DFT results

rev-vdW-DF2 predicts that HCN adsorbed on Ru(0001) has a shortest C-Ru distance (adsorbate C, surface Ru) of 2.19 Å, a shortest N-Ru distance (adsorbate N, surface Ru) of 2.05 Å, a C–H bond distance in the adsorbate of 1.10 Å and a C–N bond distance in the adsorbate of 1.36 Å.